Simulation summary

formula; symmetry; method; average partial charge on copper by Bader partitioning [e]; average partial charge on molybdenum by Bader partitioning [e]; average partial charge on sulfur by Bader partitioning [e]; average partial charge on oxygen by Bader partitioning [e]
Cu12Mo3O16(SO4)5; Pm; r2SCAN+U; 1.33; 2.79; 4.09; -1.24